{"formula": "AuAl2", "sg": "Fm-3m", "case": "V_Al–F complex, F at a site neighboring 1 Al", "xc": "RPBE on rescaled r2SCAN geometries", "remark": "not checked against measurements; it has a very soft mode at the vacancy, so its vibrations are rough", "trapping energy of interstitial fluorine at the vacancy (positive if trapping is favourable, including r2SCAN zero-point energy) [eV]": 0.78}